First-principles data

* hexagonal BN, beryllium–carbon complex (BeB–CN), at the measured lattice, charge +1, spin 1/2, about Cs symmetry, nucleus: B with 3 N at 1.44 to 1.46 Å, 1.46 Å from the atom with the most spin, mean of 2 alike, the higher in isotropic coupling's size of 2 such: hybrid DFT (HSE06) boron-11 quadrupole coupling constant (QCC) 3.79 MHz, EFG asymmetry (Vxx − Vyy)/Vzz 0.10, atomic spin population (Voronoi partitioning) 0.002 electrons, s-orbital spin population in the atom's PAW sphere -0.003 electrons, PAW-sphere p spin population of the atom -0.004 electrons